Computed values

Q: What does ωB97M-V//ωB97X-D3(BJ) give for gaseous B(OEt)3 (name: triethoxyborane (TEB))?
A: The O 2p contribution to the orbital from which the electron is removed in vertical ionisation is 73 %, the C 2p contribution to the orbital from which the electron is removed in vertical ionisation is 17 %, the H 1s contribution to the orbital from which the electron is removed in vertical ionisation is 7 % and the root-mean-square orbital radius r_rms of the electron removed by vertical ionization is 2.0 Å.

Q: What does RPBE-D3//r²SCAN+rVV10 give for phenol adsorbed on hydroxylated monoclinic ZrO2(-111), with 4.5 bridging OH per nm² (undissociated, 0.75 molecules/nm²) (remark: not checked against measurements; at best metastable, as a reacted form is lower in r2SCAN+rVV10; a bond of the surface opens)?
A: The E_slab+ads − E_slab − E_ads,free is -1.44 eV.

Q: What does r²SCAN+rVV10 give for Sc-substituted wurtzite AlN (25% cation-site substitution) ((0001) film, equibiaxial strain +1%, one SQS realization, cell contents Al36Sc12N48)?
A: The ρ is 3.336 g/cm^3, the effective polar phonon frequency perpendicular to c is 616 cm⁻¹ and the effective polar phonon frequency (∥ c) is 499 cm⁻¹.

Task: estimate the r²SCAN+rVV10 result for the reaction Ru(dmbd)(CO)3 → Ru(dmbd)(CO)2* + CO* (Ru(dmbd)(CO)3 = tricarbonyl(2,3-dimethylbutadiene)ruthenium) at a full inhibitor layer of butanal (bound by butanal → C4H7O* + ½ H2; 3.8 per nm²) on clean (0001) surface of ruthenium (supercell area of 1.57 nm²) (remark: an unconfirmed saddle; the inhibitors move aside, over an unknown barrier).
Answer: d_short(Ru-C) of the reacting pairs at the TS 2.11 Å and longer reacting Ru-C distance at the transition state 2.61 Å

Task: estimate the ωB97M-V without VV10//ωB97X-D3(BJ) result for gaseous Te(SH) (name: (sulfanyl)tellurium) (remark: not checked against measurements).
Answer: mean electronic polarisability at zero frequency 9.41 Å^3

Q: What does ωB97M-V//ωB97X-D3(BJ) give for the dissociation of gaseous RhF2(OH)⁺ into RhF(OH) and F⁺ (remark: not checked against measurements; a ground state's spin is unsure)?
A: The dissociation energy D_0 is 9.60 eV.

Task: estimate the r²SCAN+rVV10//rev-vdW-DF2 result for CH3O(ads) → HCHO(ads) + H(ads) on Si-terminated TaSi2(10-12) (remark: not checked against measurements; the surface itself rearranges).
Answer: ΔEr (each adsorbed species calculated separately) 0.18 eV

Task: estimate the rev-vdW-DF2//r²SCAN+rVV10 result for the reaction [C2H5O]* + MoO2Cl2 → Cl* + [C2H5O]MoO2Cl at a full inhibitor layer of ethanol (bound by EtOH + OH* → C2H5O* + H2O; 4.7 per nm²) on amorphous Ta2O5 with 4.7 OH per nm² (1.27 nm² cell) (remark: not checked against measurements; from a constrained structure, not a true saddle; one patch of a glass that a learned potential made; the products lie above the transition state; the slab has a lower form).
Answer: transition-state energy relative to the separated reactants -0.40 eV

Q: What does PBE0-D3(BJ)//ωB97X-D3(BJ) give for the reaction CrS3(g) → CrS2(g) + S(g) (remark: not checked against measurements)?
A: The dissociation energy at 0 K is 2.99 eV.

Q: What does r²SCAN+rVV10 give for the reaction In* + SiCl4(g) → [1 Si in In's place, with 1 Cl adsorbed]* + InCl3(g) at a top In atom (originally bonded to 5 O) on clean In2O3(111) slab with the bixbyite structure (cell area 1.78 nm²) (remark: not checked against measurements)?
A: The calculated reaction energy of the conversion reaction is -1.85 eV.

Q: What does rev-vdW-DF2 give for the reaction SiCl4* → SiCl3* + Cl* on Mo(321) (remark: not checked against measurements)?
A: The ΔEr (each adsorbed species calculated separately) is -2.26 eV.

Task: estimate the optB88-vdW//rev-vdW-DF2 result for CH2C(CH2)NH on Si-terminated CoSi2(111) (remark: the same calculation in rev-vdW-DF2 missed its lab check).
Answer: ΔEf (vs. CH4(g), NH3(g), H2(g)) 2.48 eV

Task: estimate the rev-vdW-DF2 result for SiHCH2CHCH2 on Ni-terminated δ-Ni2Si(100), indexed with b < a < c.
Answer: minimum adsorbate–surface C–Ni distance 2.04 Å, minimum adsorbate–surface Si–Ni distance 2.23 Å, shortest adsorbate-surface Si-Si bond length 2.82 Å, minimum adsorbate–surface H–Ni distance 1.65 Å, longest intra-adsorbate C-C bond length 1.51 Å and d(C–Si) in the adsorbate 1.93 Å

Task: estimate the rev-vdW-DF2 result for AlH2(N(CH3)3)(ads) → AlH2(ads) + N(CH3)3(ads) on CoAl(110) (Al/Co-terminated) (remark: this method missed its lab check).
Answer: activation energy from the adsorbed reactant 0.76 eV

Q: What does GGA-PBEsol give for Y-doped tetragonal (P42/nmc) HfO2 with Y on 6.25% of cation sites and compensating vacancies on 1.56% of O sites (lattice-matched to the polar phase's (111) plane under -1% biaxial strain, own minimum-energy orientation, cation disorder from a single Hf30Y2O63 SQS) (remark: not checked against measurements; the tetragonal cell is distorted, and is tetragonal only on average)?
A: The minimum pseudocubic lattice parameter is 5.074 Å, the bpc (apc ≤ bpc ≤ cpc) is 5.078 Å and the longest pseudocubic lattice parameter is 5.132 Å.

Task: estimate the ωB97M-V/SMD//B3LYP-D4 result for the aqueous SiF2O(SiH2O)2 + H3PO4 ring-opening reaction (Si–O scission at SiF2-O, cluster model of strained SiO2) (1 M etchant, 3 more waters treated explicitly, associative channel) (remark: this method missed its lab check).
Answer: electronic energy of the pre-reaction complex with respect to the separated reactants -36.4 kJ mol⁻¹, electronic energy change from the separated reactants to the first transition state (forming the Si-O bond) -34.2 kJ mol⁻¹, relative electronic energy of the first intermediate (adduct, separated reactants = 0) -32.8 kJ mol⁻¹, ΔE_elec of the H-transfer transition state TS2 vs. separated reactants -16.5 kJ mol⁻¹, relative electronic energy of the second intermediate (adduct, separated reactants set to zero) -19.9 kJ mol⁻¹ and relative electronic energy of TS3 (Si-O scission, separated reactants set to zero) -18.1 kJ mol⁻¹

Task: estimate the r²SCAN result for a Ga atom (bonded to 4 O; to 5 O without the defect; 2.86 Å from the defect) at an O vacancy holding one H (charge -1; as H on metal; the missing O was bonded to 2 Ga and 2 Zn; nearest metals Ga at 1.4 Å, Ga at 1.7 Å, Ga at 2.1 Å, Ga at 3.0 Å and Ga at 3.6 Å) in amorphous Ga-Zn oxide (Ga:Zn = 5:1) (remark: such values missed their lab check; a learned potential made the glass; metals trap two of the electrons, and in HSE06 such forms are almost never as stable as charge +1).
Answer: ⁷¹Ga quadrupole coupling C_Q (eQV_zz/h) 20.9 MHz and EFG tensor asymmetry 0.52

Task: estimate the r²SCAN-D4/SMD//B3LYP-D4 result for the cleavage of the Si–N bond in the silicon nitride model cluster Si(NH2)2F-NHSiH3 by aqueous OH⁻ in the presence of N(CH3)4⁺ (3 extra explicit H2O, [preassociated etchant] = 1 M, associative mechanism) (remark: this method missed its lab check; probably overstates the barrier, as another protonated group would leave first; ωB97M-V's Si-N barriers are far below those from measured etch rates).
Answer: Gibbs free energy of activation ΔG‡ at 25 °C for the greatest climb from the reactants or any previously reached minimum (whether or not on the path) 50.5 kJ mol⁻¹ and log10 of the reaction rate per bond in 1/s from the Eyring equation at 25 °C with the preassociated etchant complex at 1 M 3.9

Task: estimate the r²SCAN+rVV10 result for polar orthorhombic (Pca2_1) ZrO2, Ge on 6.25% of cation sites, dopants filling adjacent cation planes in turn, planes normal to the polar phase's c axis (zero stress, Zr30Ge2O64 supercell, homogeneous polarization switching via the tetragonal phase) (remark: this method missed its lab check; the path passes a structure below both polar states; real films switch at far lower fields).
Answer: Ec,int from the path's maximum slope, forward direction 8.4 MV/cm and intrinsic switching field from the maximum slope of the energy path, backward 8.3 MV/cm

Task: estimate the transition-state theory on r²SCAN+rVV10 result for the reaction Ge2H6(g) → Ge2H5* + H* (dissociative adsorption) at two neighbouring rebonded atoms at a step's foot (bare Si and bare Si) on otherwise H-covered Si(001)-2×1 with rebonded SB steps (4.73 nm² cell) (remark: this method missed its lab check on barriers; the saddle may be that of another motion).
Answer: common logarithm of the barrier-crossing frequency per free site, in s⁻¹, from the gas at 1 Torr and 400 °C 3.8, common logarithm of the barrier-crossing frequency per free site, in s⁻¹, from the gas at 1 Torr and 600 °C 3.3, common logarithm of the barrier-crossing frequency per free site, in s⁻¹, from the gas at 1 Torr and 800 °C 3.1, common logarithm of the barrier-crossing frequency per free site, in s⁻¹, from the gas at 1 Torr and 1000 °C 2.9, log10 k (s⁻¹) for barrier crossing from the adsorbed state, 400 °C 11.9 and log10 k (s⁻¹) for barrier crossing from the adsorbed state, 600 °C 11.9

Task: estimate the r²SCAN result for a V_Al-Si_Al pair in sapphire (Al2O3) (global-minimum configuration found for each charge state) (remark: not checked against measurements).
Answer: E(0/-) - E_VBM 0.70 eV, pressure coefficient of the (0/-1) transition level relative to the valence band maximum 3 meV/GPa and pressure coefficient of the (0/-1) transition level relative to the conduction band, as depth below the CBM 47 meV/GPa

Task: estimate the r²SCAN with semicore states result for an O atom (bonded to 1 In, 1 Ga and 1 Zn at 1.91 to 2.17 Å) in low-density amorphous structure of InGaZnO4 at 5.24 grams per cubic centimetre (defect-free, melt-quenched sample 1) (remark: such values missed their lab check; a learned potential made the glass).
Answer: ¹⁷O quadrupolar coupling constant C_Q 4.65 MHz

Q: What does ωB97M-V//PBE0-D3(BJ) in PySCF give for the gas-phase reaction Cr(CO)5(PH3) → Cr(CO)5 + PH3 (remark: this method missed its lab check)?
A: The reaction enthalpy for bond cleavage at 298 K is 136.5 kJ mol⁻¹.

Q: What does scalar-relativistic CCSD(T) give for a neutral He atom interacting with a neutral Tl atom in vacuum (lowest potential curve found, separated-atom asymptote set to zero) (remark: not checked against measurements; lacks spin-orbit coupling, which matters here)?
A: The interaction energy at a separation of 2 Å is 0.737 eV, the interaction energy at a separation of 2.2 Å is 0.364 eV, the interaction energy at a separation of 2.4 Å is 0.172 eV, the interaction energy at a separation of 2.6 Å is 0.075 eV and the interaction energy at a separation of 2.8 Å is 0.027 eV.

Q: What does r²SCAN + Boltzmann transport with a constant mean free path give for PtBi2 (space group #61) (r2SCAN-optimized geometry with lattice parameters a < b < c) (remark: not checked against measurements; without dispersion, so weakly bound layers or chains may lie too far apart)?
A: The three-axis average of the transverse orbital MR at a field-mean free path product of 100 T nm is 4.7 %, the three-axis average of the transverse orbital MR at a field-mean free path product of 1000 T nm is 120 %, the orbital Δρ/ρ (B ∥ I, three-axis average, Bℓ = 100 T nm) is 2.0 % and the orbital Δρ/ρ (B ∥ I, three-axis average, Bℓ = 1000 T nm) is 26 %.

Q: What does r²SCAN ΔSCF give for a Ga atom (neighbours O at 1.81, 1.84, 1.87 and 1.87 Å; nearest metal Ga at 3.10 Å; 3.6 Å from the defect) at an O vacancy (charge +2; the missing O was bonded to 1 In and 2 Ga; nearest metals Ga at 1.8 Å, Ga at 2.2 Å, In at 2.7 Å, Ga at 3.5 Å and Ga at 3.5 Å) in amorphous InGaO_x (In/Ga = 1/2) (remark: not checked against measurements; a learned potential made the glass; includes a lasting rearrangement of the glass; without the cell's charged background, about 0.2 eV higher per unit of positive charge)?
A: The Ga 2p chemical shift in binding energy, referenced to the average of all Ga sites in the defect-free film is -0.40 eV.

Task: estimate the ωB97X-D3(BJ) result for the gas-phase ligand-exchange reaction IrCl3 + AlH3 → IrHCl2 + AlH2Cl.
Answer: reaction entropy ΔSr (298 K, 1 bar) 12.8 J/(mol K) and ΔZPVE from reactants to products 4.4 kJ mol⁻¹

Q: What does LAK + Boltzmann transport with a constant mean free path give for Pt2Al (space group #51) (r2SCAN-relaxed structure, b < c < a) (remark: not checked against measurements)?
A: The three-axis average of the transverse orbital MR at a field-mean free path product of 100 T nm is 3.1 %, the three-axis average of the transverse orbital MR at a field-mean free path product of 1000 T nm is 92 %, the orbital Δρ/ρ (B ∥ I, three-axis average, Bℓ = 100 T nm) is 1.0 % and the orbital Δρ/ρ (B ∥ I, three-axis average, Bℓ = 1000 T nm) is 15 %.

Task: estimate the optB88-vdW//rev-vdW-DF2 result for the splitting of Al(C2H5)Br2* into AlBr2* and C2H5* on the Al3Ti(110) surface with aluminum as the outermost layer (remark: the same calculation in rev-vdW-DF2 missed its lab check).
Answer: activation energy from the adsorbed reactant 0.39 eV and TS energy vs. gas-phase reactant -1.54 eV

Task: estimate the LAK on r²SCAN geometries result for an O atom (bonded to 2 In and 1 Ga; 3.33 Å from the defect) at interstitial H (charge -1; as H on metal; nearest metals Zn at 1.6 Å, Zn at 1.9 Å, Zn at 2.8 Å, Zn at 3.0 Å and In at 3.1 Å) in amorphous In-Ga-Zn oxide (In:Ga:Zn = 2:1:3) (remark: such values missed their lab check; a learned potential made the glass; the structure isn't a minimum in HSE06; usually not the lowest form at this charge).
Answer: ¹⁷O quadrupolar coupling constant C_Q 4.54 MHz

Task: estimate the transition-state theory on PBE0-D3(BJ) on r²SCAN+rVV10 geometries result for one He atom in amorphous SiOC (9 at.% C, no H, modeled as Si42C10O64) (remark: not checked against measurements; the glass is a bond-switching model; uncertain by an order of magnitude or more; a real film may be far more permeable; in some cells the top is approximate, as no saddle converged).
Answer: dilute-gas permeability at 25 °C (log10 of the value in mol/(m s Pa), median of 5 cells) -15.0, dilute-gas permeability at 200 °C (log10 of the value in mol/(m s Pa), median of 5 cells) -14.2, dilute-gas permeability at 400 °C (log10 of the value in mol/(m s Pa), median of 5 cells) -13.8 and dilute-gas permeability at 900 °C (log10 of the value in mol/(m s Pa), median of 5 cells) -13.3

Task: estimate the rev-vdW-DF2 result for the reaction Rh(Me-amd)(CO)* → Rh(CO)* + Me-amd* on Rh(111) (Me-amd: N,N'-dimethylacetamidinate) (remark: this method puts whole depositions too far uphill).
Answer: ΔEr (each adsorbed species calculated separately) 0.49 eV